Relaxed structures from a DFT study of interstitial H near the interface of Al2O3 on In-terminated InP(001)

They can include metastable forms and reference structures, such as a clean host or a free molecule. Learned potentials proposed many of the starting structures, and made any amorphous part.

A periodic cell (Al58H2In56O98P48), relaxed in r2SCAN:
262
Lattice="11.8136 0 0 0 11.8136 0 0.3338 0.4991 31.6408" pbc="T T T"
In 6.404 5.55 0.007
O 7.387 10.632 0.055
In 5.745 0.251 0.241
In 11.597 6.172 0.209
In 0.249 11.766 0.161
In 2.678 2.96 0.287
In 9.015 3.031 0.287
In 8.671 9.088 0.602
In 2.902 9.085 0.928
P 4.432 4.535 1.438
P 7.382 1.664 1.661
P 7.211 7.34 1.724
P 10.299 4.617 1.775
P 1.383 7.38 1.823
P 10.398 10.566 1.767
P 1.361 1.513 1.872
P 4.516 10.609 1.983
In 5.87 3.143 3.101
In 3.036 5.958 3.142
In 8.868 0.193 3.168
In 11.749 3.103 3.24
In 8.778 6.036 3.243
In 11.757 9.015 3.24
In 5.899 8.925 3.281
In 2.91 0.176 3.38
P 4.465 1.688 4.707
P 10.278 1.651 4.741
P 1.513 4.548 4.664
P 7.307 4.559 4.711
P 4.378 7.484 4.721
P 10.298 7.51 4.701
P 7.422 10.471 4.662
P 1.435 10.451 4.768
In 5.932 0.146 6.141
In 11.838 6.051 6.137
In 11.782 0.17 6.192
In 2.97 3.119 6.199
In 8.81 3.121 6.201
In 5.893 6.059 6.205
In 2.933 8.992 6.211
In 8.871 9.027 6.186
P 10.339 4.599 7.641
P 4.436 10.501 7.643
P 1.477 1.642 7.661
P 7.367 1.623 7.683
P 4.423 4.598 7.695
P 1.457 7.526 7.679
P 7.379 7.56 7.662
P 10.328 10.502 7.684
In 2.966 0.172 9.132
In 11.816 3.13 9.133
In 8.886 6.097 9.124
In 5.91 9.044 9.142
In 11.811 9.03 9.147
In 8.867 0.174 9.16
In 5.914 3.128 9.155
In 2.955 6.079 9.156
P 4.43 1.661 10.627
P 10.357 1.653 10.633
P 1.456 4.631 10.628
P 7.408 4.63 10.611
P 4.449 7.549 10.628
P 10.351 7.555 10.642
P 1.468 10.527 10.617
P 7.388 10.512 10.636
In 5.952 0.226 12.099
In 2.953 3.167 12.075
In 8.905 3.178 12.083
In 5.958 6.107 12.122
In 2.938 9.026 12.055
In 8.873 9.037 12.103
In 11.827 11.997 12.139
In 11.826 6.099 12.151
P 4.434 10.51 13.476
P 1.468 1.742 13.578
P 7.434 1.735 13.565
P 4.451 4.62 13.566
P 10.364 4.61 13.639
P 1.485 7.608 13.623
P 7.46 7.552 13.637
P 10.312 10.517 13.607
In 3.008 12.04 14.904
In 2.988 6.097 15.037
In 5.973 9.151 14.968
In 8.902 0.278 15.067
In 5.92 3.159 15.064
In 11.743 9.014 15.115
In 11.826 3.163 15.172
In 8.914 6.049 15.17
P 4.613 1.459 16.449
P 4.589 7.571 16.442
P 1.38 10.732 16.37
P 7.267 10.752 16.474
P 1.549 4.682 16.585
P 10.393 1.627 16.668
P 7.386 4.568 16.651
P 10.453 7.437 16.738
In 2.946 9.111 17.439
In 8.806 9.123 17.575
In 3.041 2.937 17.666
In 6.303 6.449 17.984
In 0.331 0.431 18.208
In 8.828 2.992 18.158
In 0.423 6.165 18.419
O 1.458 7.945 18.351
In 6.028 0.356 18.455
O 7.272 8.125 18.634
O 1.508 2.032 18.809
O 7.759 1.41 19.147
O 4.425 3.336 19.169
H 9.616 4.077 19.256
O 2.626 10.159 19.289
O 8.592 10.252 19.394
O 4.283 0.701 19.749
O 3.418 6.044 19.683
Al 1.257 8.993 19.732
O 5.591 10.26 19.815
O 0.71 4.63 19.894
Al 7.102 9.32 19.947
Al 4.599 4.84 20.01
O 6.087 5.829 20
O 11.357 9.357 19.984
O 11.523 11.799 20.135
Al 1.108 2.946 20.251
Al 3.927 10.862 20.3
Al 10.064 10.691 20.353
O 11.696 6.983 20.634
Al 4.343 2.245 20.752
Al 7.936 1.433 20.957
O 11.377 2.504 20.989
O 6.221 2.186 21.131
O 2.231 8.346 21.081
Al 3.096 6.852 21.156
O 9.495 0.484 21.345
O 2.579 2.983 21.251
Al 0.453 5.537 21.374
O 7.141 8.269 21.422
Al 10.915 8.365 21.506
O 4.749 4.044 21.605
Al 6.192 6.744 21.562
O 8.503 3.09 21.684
O 9.536 9.604 21.674
Al 11.331 0.844 21.809
O 3.132 10.68 21.957
Al 10.231 3.299 22.118
Al 6.669 3.695 22.118
O 2.105 5.69 22.122
O 7.272 11.964 22.141
O 4.54 6.994 22.176
O 4.239 1.182 22.339
O 10.931 4.918 22.374
O 1.2 0.954 22.538
Al 3.066 4.139 22.616
O 6.933 5.46 22.556
Al 2.108 9.298 22.582
O 9.822 7.411 22.661
Al 8.431 8.608 22.739
O 0.296 9.099 22.666
Al 5.92 1.099 22.795
Al 8.897 11.531 23.04
Al 2.802 12.155 22.994
O 10.787 11.521 23.241
O 10.937 2.34 23.437
O 6.473 2.707 23.574
Al 10.291 6.038 23.631
O 1.602 3.781 23.793
O 2.812 8.167 23.776
Al 1.007 2.091 23.949
O 4.151 4.875 23.866
O 8.467 10.002 23.939
Al 3.802 6.681 24.008
Al 11.721 10.269 23.963
O 7.556 7.709 24.072
O 8.764 1.145 24.183
Al 7.386 5.987 24.211
O 1.738 10.446 24.168
O 8.998 5.159 24.424
O 6.09 0.459 24.547
O 2.751 1.321 24.51
O 11.735 6.395 24.594
Al 7.259 1.775 24.824
Al 1.185 5.139 24.917
Al 10.261 1.656 25.09
O 5.158 6.917 25.097
Al 2.343 9.113 25.199
O 12.042 1.453 25.402
Al 5.037 4.819 25.41
O 6.812 4.86 25.435
O 2.623 5.985 25.447
Al 8.096 8.945 25.384
O 10.984 9.588 25.405
O 9.447 7.573 25.792
O 6.308 9.582 25.753
Al 8.532 4.131 25.916
Al 11.367 7.798 25.873
Al 3.642 1.569 26.012
O 10.209 3.327 25.985
Al 5.979 11.289 26.002
O 4.578 3.14 26.105
O 7.779 2.527 26.289
Al 5.295 8.227 26.34
O 1.241 8.369 26.332
O 3.655 9.057 26.302
O 9.728 0.469 26.495
O 1.034 4.362 26.513
O 4.511 11.978 26.699
Al 10.3 10.526 26.9
Al 0.715 1.045 27.008
O 8.651 9.704 26.97
O 4.577 5.438 27.121
Al 2.665 5.194 27.168
O 11.181 6.573 27.216
O 12.072 11.226 27.231
O 2.347 1.591 27.271
Al 11.398 3.653 27.285
Al 9.413 6.629 27.28
O 6.789 7.506 27.33
O 6.866 12.107 27.325
O 8.763 5.015 27.468
Al 8.402 1.202 27.573
Al 2.608 8.267 27.668
Al 4.849 3.748 27.866
O 11.534 2.055 28.087
O 2.067 6.574 28.139
O 4.436 7.863 28.178
Al 5.763 6.325 28.258
Al 5.317 0.531 28.437
O 3.105 3.913 28.378
Al 7.913 8.782 28.36
O 10.907 9.407 28.421
O 4.852 2.211 28.633
O 6.323 4.589 28.581
Al 0.402 6.197 28.565
O 8.849 2.613 28.743
O 9.023 7.402 28.769
O 2.014 9.626 28.801
Al 0.409 10.464 28.79
Al 3.042 2.042 28.883
Al 8.034 4.171 28.921
O 11.718 4.507 28.865
O 6.509 9.705 29.011
O 9.054 12.027 29.039
O 3.64 12.038 29.254
Al 10.416 1.352 29.379
Al 5.286 8.598 29.582
O 11.718 7.193 29.843
Al 10.236 8.345 29.758
O 8.769 9.505 29.925
Al 3.024 10.589 29.922
Al 7.758 11.032 29.911
O 11.694 11.826 29.861
O 6.358 12.188 29.864
O 5.967 6.991 29.963
O 1.906 2.354 30.226
Al 0.54 3.525 30.231
O 8.151 4.731 30.632
O 4.156 9.403 30.606
O 10.894 2.508 30.757
O 1.249 4.718 31.316
O 2.057 10.847 31.361
O 10.413 8.237 31.545
H 4.583 2.124 31.625

A periodic cell (Al116H5In112O196P96, charge +1), relaxed in HSE06:
525
Lattice="11.8136 11.8136 0 -11.8136 11.8136 0 0.3338 0.4991 31.6408" pbc="T T T"
In -5.421 5.551 0.018
O -4.271 10.576 0.03
O 7.347 10.676 0.032
In -11.429 11.944 0.012
In -5.486 17.383 0.083
In 2.662 3.218 0.24
In -0.25 6.19 0.186
In 5.729 12.069 0.243
In -2.83 14.839 0.221
In 0.002 17.796 0.223
H -2.633 18.628 0.166
In -2.843 3.03 0.26
In 0.222 11.673 0.254
In 2.721 14.689 0.289
In -5.841 11.851 0.379
In 8.625 9.222 0.649
In -3.094 9.021 0.658
In -8.934 9.128 0.943
In 2.905 9.105 0.978
P 4.427 16.334 1.447
P 4.434 4.623 1.595
P -1.527 4.615 1.746
P 10.464 10.621 1.671
P -4.434 13.516 1.694
P 7.367 13.48 1.666
P -1.537 16.419 1.748
P 1.441 1.629 1.812
P -4.598 7.325 1.762
P 1.378 7.382 1.83
P 7.23 7.4 1.765
P 1.385 19.212 1.834
P -1.43 10.529 1.855
P 1.345 13.317 1.879
P -7.321 10.63 2.037
P 4.51 10.637 2.024
In 8.898 12.004 3.138
In 5.872 14.955 3.12
In 3.045 17.765 3.145
In -0.042 3.128 3.218
In 3.029 6.031 3.237
In -2.945 12.024 3.218
In -0.073 14.919 3.242
In -5.955 14.991 3.169
In -0.09 20.873 3.224
In -3.017 6.019 3.266
In -5.904 8.923 3.311
In -0.033 8.99 3.302
In 5.902 8.973 3.334
In -3.016 17.88 3.268
In 2.902 12.01 3.412
In -8.919 12.088 3.382
P -1.513 1.662 4.707
P 1.502 4.569 4.689
P -1.517 7.5 4.733
P -4.398 10.48 4.685
P 7.45 10.505 4.674
P -7.345 13.522 4.749
P 4.461 13.517 4.726
P -4.475 16.395 4.73
P 1.505 16.369 4.658
P 7.313 16.369 4.719
P 4.373 19.299 4.722
P -1.498 19.352 4.708
P 1.445 22.294 4.728
P 4.394 7.54 4.778
P 1.445 10.46 4.799
P -1.528 13.482 4.761
In 0.035 17.881 6.143
In -0.024 0.185 6.179
In 2.961 3.146 6.224
In 0.022 6.053 6.176
In 5.907 6.077 6.223
In -2.943 9.028 6.203
In 8.876 9.043 6.199
In -5.884 11.967 6.172
In -0.03 11.99 6.213
In 5.942 11.981 6.154
In 2.962 14.947 6.208
In 8.829 14.928 6.194
In -2.989 14.951 6.229
In 5.898 17.875 6.208
In 2.928 20.829 6.194
In 2.942 9.027 6.263
P -7.384 10.502 7.647
P -1.46 16.432 7.65
P 1.476 1.648 7.662
P -1.478 4.593 7.653
P 4.432 4.615 7.702
P 1.462 7.538 7.698
P -4.438 7.561 7.667
P 7.392 7.575 7.673
P -1.488 10.508 7.691
P 4.455 10.529 7.668
P 10.343 10.519 7.678
P -4.439 13.448 7.691
P 7.382 13.449 7.686
P 1.478 13.468 7.669
P 4.423 16.421 7.694
P 1.467 19.359 7.672
In 0.005 3.132 9.143
In -2.932 6.096 9.129
In -5.906 9.045 9.146
In -8.85 11.992 9.134
In 2.97 12.004 9.144
In 0.009 14.956 9.143
In -2.921 17.922 9.134
In 0.004 20.857 9.146
In 2.963 6.091 9.169
In -0.003 9.04 9.158
In 5.92 9.054 9.155
In -2.944 11.994 9.169
In 8.878 11.994 9.162
In -5.896 14.952 9.161
In 5.92 14.952 9.152
In 2.96 17.907 9.156
P 1.466 4.632 10.627
P -1.463 7.558 10.637
P 4.458 7.558 10.633
P -4.425 10.514 10.632
P 1.472 10.536 10.618
P 7.402 10.52 10.637
P -7.382 13.48 10.62
P -1.453 13.475 10.632
P 4.437 13.489 10.627
P 10.362 13.47 10.637
P 7.407 16.446 10.615
P -4.401 16.451 10.611
P 1.467 16.455 10.627
P -1.453 19.382 10.638
P 4.451 19.368 10.632
P 1.472 22.346 10.618
In 2.958 3.166 12.076
In 0.019 6.106 12.14
In 5.964 6.112 12.124
In -2.941 9.038 12.1
In 2.943 9.034 12.054
In 8.881 9.042 12.106
In -5.866 12.041 12.089
In 0.018 12.007 12.136
In 5.954 12.044 12.09
In 11.832 12.003 12.14
In -2.908 14.995 12.08
In 2.958 14.988 12.076
In 8.906 14.992 12.082
In 0.02 17.925 12.143
In 5.959 17.924 12.124
In 2.941 20.845 12.056
P -7.379 10.516 13.472
P 4.439 10.518 13.47
P 1.478 1.74 13.579
P -1.442 4.615 13.621
P 4.459 4.619 13.561
P -4.351 7.554 13.633
P 1.493 7.609 13.612
P 7.467 7.556 13.634
P -1.495 10.519 13.594
P 10.322 10.52 13.603
P -4.382 13.547 13.551
P 7.434 13.547 13.557
P 1.475 13.558 13.576
P -1.445 16.434 13.619
P 4.455 16.435 13.566
P 1.49 19.425 13.619
In -8.8 12.037 14.913
In 3.015 12.04 14.905
In 2.993 6.095 15.026
In -5.848 9.148 14.956
In 5.969 9.15 14.957
In -2.922 12.079 15.043
In 2.987 17.908 15.031
In -0.061 9.022 15.098
In 8.896 12.082 15.052
In -5.886 14.971 15.056
In 0.012 14.991 15.149
In 5.924 14.971 15.055
In -0.06 20.837 15.109
In 0.018 3.173 15.152
In -2.879 6.054 15.155
In -2.881 17.869 15.16
P 4.589 7.569 16.432
P 1.386 10.732 16.372
P -7.181 13.267 16.447
P 4.626 13.269 16.445
P 4.585 19.383 16.431
P 1.384 22.548 16.383
P 7.26 10.75 16.465
P -4.556 10.75 16.46
P 1.556 4.677 16.576
P -1.433 13.45 16.623
P 10.39 13.447 16.631
P -4.414 16.384 16.631
P 7.402 16.383 16.625
P 1.545 16.494 16.578
P -1.338 7.439 16.721
P -1.343 19.255 16.726
In 2.943 9.101 17.435
In 2.942 20.914 17.439
In -3.016 9.106 17.535
In 8.799 9.109 17.55
In 3.036 14.741 17.648
In -8.763 14.742 17.653
In -5.506 6.439 17.954
In 6.307 6.442 17.966
In -2.998 14.784 18.136
In 8.823 14.79 18.13
In 0.31 0.459 18.18
In 0.305 12.273 18.157
In 0.455 6.157 18.422
O 1.479 7.934 18.372
In 0.445 17.976 18.427
O 1.469 19.755 18.372
In -5.774 12.154 18.457
In 6.043 12.156 18.452
O -4.536 8.107 18.606
O 7.277 8.111 18.619
O 1.505 2.04 18.784
O 1.49 13.854 18.785
O -4.055 13.209 19.147
O 7.768 13.21 19.136
H -2.213 4.041 19.249
O -7.391 15.13 19.162
O 4.41 15.136 19.153
O -9.132 10.125 19.301
O 2.684 10.12 19.297
H -2.218 15.84 19.26
O -3.188 10.214 19.36
O 8.628 10.217 19.374
O 3.399 6.006 19.68
O 4.311 12.495 19.745
O 3.378 17.82 19.672
Al 1.307 8.982 19.757
O -6.181 10.256 19.817
O 5.632 10.258 19.823
O -7.499 12.493 19.76
Al 1.296 20.807 19.753
O 0.699 4.619 19.898
Al -4.683 9.294 19.923
Al 7.131 9.298 19.937
O 0.675 16.43 19.901
Al 4.594 4.818 20.005
O -0.389 9.361 20.026
Al 4.579 16.638 19.996
O -5.739 17.63 19.973
O 6.058 17.637 19.961
O -0.402 21.173 20.027
O -0.313 11.805 20.071
O 11.518 11.802 20.097
Al 1.116 2.937 20.238
Al 1.1 14.752 20.24
Al -1.727 10.654 20.329
Al 10.092 10.664 20.343
Al -7.849 10.842 20.316
Al 3.964 10.845 20.309
O -0.097 6.968 20.643
O -0.117 18.78 20.643
Al -7.45 14.045 20.747
Al 4.356 14.052 20.731
Al 7.957 13.237 20.945
O -0.412 2.483 20.997
Al -3.864 13.236 20.958
O -0.422 14.296 21.019
Al 3.087 6.818 21.148
O 2.261 8.333 21.112
O -5.576 13.991 21.132
O 6.238 13.995 21.11
Al 3.07 18.634 21.14
O 2.245 20.149 21.107
O 2.586 2.951 21.236
O 2.573 14.772 21.233
O -2.305 12.269 21.339
O 9.516 12.274 21.342
Al 0.443 5.516 21.384
O -4.668 8.239 21.399
O 7.149 8.238 21.411
Al 0.425 17.331 21.386
Al -5.63 6.72 21.524
Al 6.194 6.713 21.537
Al -0.86 8.353 21.52
Al -0.868 20.168 21.524
O -2.263 9.562 21.633
O -7.061 15.833 21.593
O 4.744 15.834 21.581
O -3.295 14.883 21.692
O 8.522 14.886 21.674
O -2.266 21.386 21.651
Al -0.465 12.612 21.768
Al 11.353 12.632 21.802
O -8.654 10.665 21.981
O 3.151 10.674 21.972
Al -1.566 3.271 22.118
O 2.104 5.662 22.133
O 7.292 11.963 22.128
Al -1.573 15.087 22.143
Al -5.131 15.492 22.117
Al 6.68 15.497 22.098
O 2.09 17.48 22.127
O 4.528 18.756 22.137
O 4.539 6.936 22.152
O -4.518 11.971 22.16
O -7.553 12.994 22.348
O 4.255 13.001 22.321
O -0.888 4.897 22.391
O -0.9 16.719 22.403
O 1.201 12.742 22.535
O 6.924 17.264 22.532
Al 3.058 4.093 22.6
Al 2.145 9.278 22.623
O -10.595 12.731 22.55
Al 3.044 15.914 22.594
O -4.885 17.259 22.554
Al 2.135 21.093 22.617
O -1.974 7.398 22.654
Al -3.364 8.583 22.705
Al 8.446 8.582 22.718
O 0.33 9.069 22.698
O -1.974 19.216 22.672
O 0.323 20.883 22.7
Al -5.874 12.909 22.806
Al 5.937 12.911 22.766
Al -2.877 11.526 23.025
Al 8.928 11.517 23.013
Al -8.98 12.153 22.996
Al 2.822 12.171 22.967
O -0.984 11.484 23.206
O 10.82 11.481 23.229
O -0.866 2.303 23.433
O -0.879 14.162 23.483
O 6.49 14.508 23.547
Al -1.543 6.03 23.64
O -5.315 14.507 23.572
Al -1.554 17.843 23.659
O 1.594 3.741 23.775
O 2.879 8.136 23.794
O 1.585 15.567 23.782
O 4.128 16.627 23.845
O 2.864 19.948 23.784
O 4.142 4.8 23.858
O -3.292 9.988 23.893
O 8.506 9.989 23.904
Al 0.981 13.88 23.945
Al 3.797 18.425 23.941
Al 1.008 2.053 23.956
Al 3.803 6.601 23.956
Al -0.052 10.251 23.981
Al -0.06 22.056 23.988
O -4.237 7.714 24.063
O 7.581 7.707 24.079
Al -4.493 5.995 24.204
O 1.778 10.37 24.227
O -3.012 12.923 24.195
O 8.782 12.93 24.163
Al -4.509 17.803 24.231
O 1.77 22.183 24.226
O -2.855 5.183 24.432
O 6.094 12.272 24.526
O -9.056 13.091 24.534
O 2.743 13.117 24.496
O -2.86 16.994 24.463
O -0.087 6.383 24.593
O -5.701 12.278 24.577
O -0.105 18.19 24.632
Al -4.516 13.572 24.804
Al 7.278 13.568 24.781
Al 1.171 5.112 24.879
Al 1.168 16.928 24.898
O 5.231 18.66 24.942
O 5.242 6.837 24.956
Al -1.56 13.484 25.132
Al 10.254 13.454 25.087
Al 2.401 9.024 25.248
Al 2.395 20.836 25.24
Al -3.644 8.968 25.337
Al 8.163 8.963 25.345
O 0.219 1.443 25.416
O 2.614 5.948 25.402
O -0.812 9.594 25.428
O 0.219 13.26 25.421
Al -6.802 16.552 25.408
O -5.034 16.627 25.442
Al 5.016 16.582 25.385
O 6.785 16.635 25.41
O 2.612 17.773 25.41
O -0.83 21.388 25.428
O -5.464 9.611 25.662
O 6.341 9.599 25.661
O -2.359 7.591 25.777
O -2.367 19.397 25.806
Al -3.321 4.122 25.893
Al -0.429 7.797 25.881
Al -3.319 15.947 25.936
Al -0.434 19.606 25.903
O -1.641 3.317 25.953
Al -5.798 11.302 26.041
Al 5.981 11.295 25.979
Al 3.632 13.367 25.997
O -1.624 15.153 26.034
Al -6.413 8.191 26.104
Al 5.396 8.181 26.114
Al -8.178 13.336 26.055
O -7.276 14.928 26.13
O 4.556 14.94 26.099
O -8.08 8.852 26.345
O -4.026 14.32 26.27
O 7.762 14.317 26.251
O 1.264 8.354 26.38
O 3.735 8.843 26.363
O 1.262 20.164 26.377
O 1.004 4.33 26.474
O -2.085 12.301 26.544
O 9.698 12.269 26.489
O 1.011 16.168 26.503
O -7.287 11.936 26.733
O 4.499 11.954 26.673
Al -1.517 10.531 26.915
Al 10.283 10.532 26.901
Al 0.7 1.028 27.023
O -3.178 9.712 26.951
O 8.628 9.696 26.974
Al 0.711 12.854 27.018
Al 2.618 5.149 27.137
O 4.512 5.444 27.089
Al 2.627 16.996 27.145
O 4.531 17.273 27.07
Al -0.448 3.618 27.24
Al -2.415 6.61 27.236
O -0.658 6.554 27.193
O 0.226 23.025 27.243
O -5.192 7.548 27.316
O 6.607 7.552 27.348
O 0.25 11.233 27.274
O 6.844 12.092 27.325
O -9.477 13.351 27.302
O 2.343 13.394 27.258
Al -0.417 15.465 27.302
Al -2.428 18.435 27.267
O -0.669 18.404 27.269
O -3.111 5.018 27.44
O -4.937 12.103 27.405
O -3.138 16.86 27.48
Al 8.367 13.033 27.559
Al -3.42 13.072 27.616
Al 2.627 8.181 27.765
Al 4.819 15.58 27.848
Al 2.639 20.011 27.751
Al -7.022 15.568 27.888
O -0.352 2.027 28.056
O 2.001 6.5 28.121
O -0.267 13.868 28.125
O 2.001 18.341 28.146
Al 5.581 6.388 28.335
Al -3.967 8.784 28.326
Al 7.831 8.783 28.332
Al 5.614 18.202 28.306
O 3.049 3.886 28.379
O -0.909 9.399 28.411
Al 5.3 12.347 28.423
O 3.086 15.724 28.353
O -0.909 21.189 28.435
Al 0.349 6.146 28.546
O 4.254 7.744 28.528
Al -6.485 12.339 28.503
O 4.264 19.558 28.499
O -6.976 14.011 28.611
O 4.841 14.03 28.604
O -5.615 16.475 28.645
O 6.236 16.463 28.605
Al 0.357 18.019 28.612
O -2.849 7.4 28.698
O 8.731 14.438 28.724
O -2.868 19.232 28.737
O -0.163 4.467 28.816
Al 0.422 10.428 28.801
O -3.136 14.484 28.767
O 2.019 21.436 28.823
Al 0.405 22.258 28.79
O 2.023 9.605 28.852
Al -8.798 13.847 28.93
Al 3.043 13.854 28.858
Al -3.901 16.044 28.944
Al 7.955 16.011 28.903
O -0.111 16.32 28.886
O -5.357 9.731 28.993
O 6.493 9.712 29.049
O 9.017 12.028 29.024
O -2.733 12.071 29.078
O 3.625 12.038 29.236
O -8.157 12.045 29.307
Al -1.307 13.079 29.421
Al 10.397 13.119 29.369
Al -1.63 8.332 29.699
Al -6.537 8.614 29.656
Al 5.271 8.615 29.686
Al -1.649 20.142 29.703
O -0.175 7.131 29.819
O -3.082 9.483 29.851
Al -8.779 10.588 29.938
Al -4.026 11.021 29.876
Al 7.723 11.043 29.891
O -0.088 11.774 29.915
O 6.319 12.197 29.866
O -0.137 19.012 29.93
O -0.172 23.593 29.859
O -5.735 7.057 29.995
O 6.059 7.056 30.031
O 8.782 9.518 29.974
Al 3.028 10.606 29.958
O -5.452 12.178 29.97
O 1.684 2.194 30.129
Al 0.472 3.485 30.17
O 1.935 14.165 30.215
Al 0.552 15.291 30.206
O -3.708 4.729 30.63
O -0.996 2.497 30.732
O -7.621 9.473 30.691
O 4.202 9.502 30.703
O -0.924 14.306 30.749
O -3.719 16.594 30.669
H -7.607 14.794 30.861
O 1.209 4.71 31.218
O 1.298 16.482 31.284
O -9.768 10.862 31.359
O 2.072 10.857 31.406
O -1.385 8.274 31.483
H 4.568 13.943 31.604
O -1.661 19.813 31.582
